We ran DD-RSH-CAM with spin-orbit coupling on α-bismuth trioxide in P21/c and found that its calculated DD-RSH-CAM Eg(min. direct) − Eg(fundamental) is 0.18 eV.